Q: What does r2SCAN give for TaCu2RbS4 [Pma2]?
A: The density ρ is 4.05 g/cc, the signed distance to the hull of all other phases (positive above) is 13 meV per atom and the atomisation energy per atom is 4.55 eV atom⁻¹.

Q: What does r²SCAN+rVV10 give for Sb2O3 [Pnma]?
A: The density ρ is 5.61 g/cc, the signed distance to the hull of all other phases (positive above) is 20 meV per atom and the atomisation energy per atom is 4.26 eV atom⁻¹.
In the lab, Sb2O3 (phase not stated) shows a cohesive energy of 4.14 eV per atom (heats of formation). In the lab, Sb2O3 (valentinite, Pccn) shows a density of 5.76 g/cm³ (printed as specific gravity).

Task: estimate the r2SCAN result for BaNb6O16 [Amm2].
Answer: density ρ 5.20 g/cc and atomisation energy per atom 6.70 eV atom⁻¹

Task: estimate the r²SCAN+rVV10 result for AsI6P [P3].
Answer: density ρ 4.51 g/cc, signed distance to the hull of all other phases (positive above) 25 meV per atom and atomisation energy per atom 2.02 eV atom⁻¹

Q: What does r²SCAN+rVV10 give for ScI2Cl [Immm]?
A: The density ρ is 4.06 g/cc, the signed distance to the hull of all other phases (positive above) is 44 meV per atom and the atomisation energy per atom is 3.83 eV atom⁻¹.

Q: What does r²SCAN+rVV10 give for Cu2La2I [P63/mmc]?
A: The density ρ is 6.51 g/cc, the signed distance to the hull of all other phases (positive above) is -51 meV per atom, the atomisation energy per atom is 4.31 eV atom⁻¹ and the DOS at the Fermi level is 0.66 per eV per atom.

Task: estimate the r2SCAN result for Dy2OSe2 [Pnma].
Answer: density ρ 7.59 g/cc and signed distance to the hull of all other phases (positive above) 13 meV per atom

Q: What does r2SCAN give for Au4Mg3LiGe4 [I-42m] (NM calculation)?
A: The density ρ is 8.27 g/cc, the atomisation energy per atom is 3.33 eV atom⁻¹ and the DOS at the Fermi level is 0.332 per eV per atom.

Task: estimate the r2SCAN result for Rh3ScB2 [R-3m].
Answer: density ρ 8.47 g/cc, signed distance to the hull of all other phases (positive above) 20 meV per atom, atomisation energy per atom 6.17 eV atom⁻¹ and DOS at the Fermi level 0.48 per eV per atom

Task: estimate the r2SCAN result for SnTiO4 [Cmmm].
Answer: density ρ 5.67 g/cc, signed distance to the hull of all other phases (positive above) 33 meV per atom and atomisation energy per atom 5.78 eV atom⁻¹

Task: estimate the r2SCAN result for ZnCdSr2O4 [Cm].
Answer: density ρ 6.02 g/cc and atomisation energy per atom 4.39 eV atom⁻¹

Q: What does PBEsol give for AgKCl2 [Pmn21]?
A: The density ρ is 3.61 g/cc.

Task: estimate the r²SCAN+rVV10 result for BaCl4 [I41/amd].
Answer: density ρ 3.53 g/cc, signed distance to the hull of all other phases (positive above) 222 meV per atom, atomisation energy per atom 3.17 eV atom⁻¹ and DOS at the Fermi level 0.18 per eV per atom

Task: estimate the r2SCAN result for WH2 [P63mc].
Answer: density ρ 14.76 g/cc, signed distance to the hull of all other phases (positive above) 286 meV per atom, atomisation energy per atom 3.93 eV atom⁻¹ and DOS at the Fermi level 0.23 per eV per atom

Task: estimate the r²SCAN+rVV10 result for Ba5Se3Cl4 [R-3m].
Answer: density ρ 4.32 g/cc, signed distance to the hull of all other phases (positive above) 35 meV per atom and atomisation energy per atom 4.72 eV atom⁻¹

Q: What does r2SCAN give for TiMgN2 [Pmmn]?
A: The density ρ is 3.58 g/cc, the signed distance to the hull of all other phases (positive above) is 38 meV per atom and the atomisation energy per atom is 5.52 eV atom⁻¹.

Q: What does r2SCAN give for Rh2AgSn [Fm-3m]?
A: The density ρ is 11.32 g/cc, the signed distance to the hull of all other phases (positive above) is 28 meV per atom, the atomisation energy per atom is 4.51 eV atom⁻¹ and the DOS at the Fermi level is 0.40 per eV per atom.

Q: What does r2SCAN give for RhCa4Li3N4 [Cmmm]?
A: The density ρ is 2.99 g/cc, the signed distance to the hull of all other phases (positive above) is 35 meV per atom and the atomisation energy per atom is 3.87 eV atom⁻¹.

Q: What does r2SCAN give for Pt2Ca2Li [Immm]?
A: The density ρ is 7.64 g/cc, the signed distance to the hull of all other phases (positive above) is -26 meV per atom, the atomisation energy per atom is 4.31 eV atom⁻¹ and the DOS at the Fermi level is 0.31 per eV per atom.

Task: estimate the PBEsol result for NiSrNa3Ge [P4/nmm].
Answer: density ρ 2.73 g/cc and DOS at the Fermi level 0.48 per eV per atom

Task: estimate the r²SCAN+rVV10 result for ThOCl2 [P21/m].
Answer: density ρ 6.19 g/cc, signed distance to the hull of all other phases (positive above) -23 meV per atom and atomisation energy per atom 6.19 eV atom⁻¹

Q: What does r²SCAN+rVV10 give for BiSI [Pmmn]?
A: The density ρ is 5.77 g/cc, the signed distance to the hull of all other phases (positive above) is 48 meV per atom and the atomisation energy per atom is 2.81 eV atom⁻¹.
Experiment gives BiSI (Pnma) a density of 6.87 g/cm³ (298 K, X-ray).

Q: What does optB86b-vdW give for BiLi2SeBr3 [R3m]?
A: The density ρ is 4.62 g/cc.

Q: What does r2SCAN give for SrBaC4 [C2]?
A: The density ρ is 3.56 g/cc and the atomisation energy per atom is 5.82 eV atom⁻¹.

Q: What does PBEsol give for ReMoTa2 [Fm-3m]?
A: The density ρ is 16.60 g/cc and the DOS at the Fermi level is 0.48 per eV per atom.

Task: estimate the r²SCAN+rVV10 result for La5CsTe8 [C2/m].
Answer: density ρ 5.20 g/cc, signed distance to the hull of all other phases (positive above) 93 meV per atom and atomisation energy per atom 4.75 eV atom⁻¹

Task: estimate the r²SCAN+rVV10 result for AlNb2Sc [Fm-3m].
Answer: density ρ 5.79 g/cc, signed distance to the hull of all other phases (positive above) 375 meV per atom, atomisation energy per atom 5.27 eV atom⁻¹ and DOS at the Fermi level 1.17 per eV per atom

Q: What does r2SCAN give for BiAcSb2O8 [C2]?
A: The density ρ is 7.85 g/cc and the atomisation energy per atom is 4.80 eV atom⁻¹.

Q: What does r2SCAN give for Co2NbYGe2Si2 [Immm]?
A: The density ρ is 6.77 g/cc, the atomisation energy per atom is 5.25 eV atom⁻¹ and the DOS at the Fermi level is 0.451 per eV per atom.

Q: What does r2SCAN give for PdBaS2 [Cmcm]?
A: The density ρ is 4.94 g/cc, the signed distance to the hull of all other phases (positive above) is 5 meV per atom and the atomisation energy per atom is 4.45 eV atom⁻¹.

Q: What does r²SCAN+rVV10 give for Mg2CuI2Br3 [P21/m]?
A: The density ρ is 4.38 g/cc, the signed distance to the hull of all other phases (positive above) is 23 meV per atom and the atomisation energy per atom is 3.11 eV atom⁻¹.

Q: What does r2SCAN give for Pb3GeS4 [Pm-3m]?
A: The density ρ is 6.77 g/cc, the signed distance to the hull of all other phases (positive above) is 118 meV per atom and the atomisation energy per atom is 3.49 eV atom⁻¹.